Task: estimate the ωB97X-D3(BJ) result for gaseous OsO3F2 (name: difluorotrioxoosmium).
Answer: Hirshfeld charge on the Os atom 0.98 e, Hirshfeld charge on each O atom -0.18 e and Hirshfeld charge on each F atom -0.22 e

Task: estimate the ωB97X-D3(BJ) result for gaseous OsCp2 (name: bis(cyclopentadienyl)osmium).
Answer: Hirshfeld charge on the Os atom 0.10 e and Hirshfeld charge on each cyclopentadienyl ligand -0.05 e